Crystal; Symmetry; Case; Theory; Remark; Result
tetragonal Ba2TlSbO6; I4/m, #87; -; DFT-PBEsol; -; electron effective mass 0.36 electron masses
monoclinic Cs5F4I; C2/m, #12; -; r²SCAN+D4; -; static dielectric constant 8
orthorhombic PbLu2O4; Cmcm, #63; -; hybrid DFT (HSE06); -; volume 15 Å³ per atom
cubic CaCd3; Pm-3m, #221; on the lattice of CaIn3; hybrid DFT (HSE06); -; "density of states within about 0.2 eV of the Fermi level 0.483 states/eV per atom; mean Fermi velocity 9.058 10⁵ m/s"
tetragonal Nb3Se2; I4/mmm, #139; -; rVV10; -; lowest optical phonon at the zone centre (negative if imaginary) 59.52 cm⁻¹
orthorhombic Al5As3Sb2; Imm2, #44; +3% biaxial strain in the (001) plane, other dimensions held; DFT (r2SCAN); -; "energy relative to the unstrained cell 20.18 meV/atom; mean in-plane stress, positive in tension 3.995 GPa"
InGaAl4As6; P3m1; -; DFT (r2SCAN); -; volume 24 Å³ per atom
W2Nb2Si7Ge; I4mm; -; DFT-PBEsol; -; lowest optical phonon at the zone centre (negative if imaginary) 150.9 cm⁻¹
monoclinic KRbLaAsSe4; P2/m, #10; -; DFT-PBEsol; -; bulk modulus 37 GPa
CsSiS3; P-1; -; DFT (r2SCAN); -; volume 28 Å³ per atom
monoclinic GeSi7; Cm, #8; -1.6% biaxial strain in the (001) plane; GFN1-xTB (tight binding); -; volume 22 Å³ per atom
TiNb5N3; Cm; -; hybrid DFT (HSE06); -; density of states within about 0.2 eV of the Fermi level 0.262 states/eV per atom
hexagonal Ba3Si5; P-62m, #189; -; DFT (LDA); -; calculated band gap 0.0 eV
Au3Sn4; C2/m; -; hybrid DFT (HSE06); -; bulk modulus 77 GPa
rhombohedral SrSnF6; R-3, #148; -; DFT-PBEsol; doubtful; "lattice constant a 6.105 Å; lattice constant c 15.13 Å"
rhombohedral NiB4; R-3m, #166; +2% biaxial strain in the (0001) plane; MACE-MPA-0 (machine-learned potential); -; volume 8 Å³ per atom